## elementary step NiCl$_{2}$(ads) + H(ads) → NiCl(ads) + HCl(ads) on NiSi(010) (Ni/Si termination, axes b < a < c)
rev-vdW-DF2 results
remark: the surface itself rearranges
stretched Ni-Cl bond length in the TS geometry (bond breaking): 3.84 Å
length of the forming Cl-H bond in the transition state: 1.53 Å
magnitude of the imaginary vibrational wavenumber at the saddle point, slab kept rigid: 203 cm-1
Bader charge on the adsorbate in the transition state (net): -1.08 e
change in forward activation energy on including zero-point energy: -0.10 eV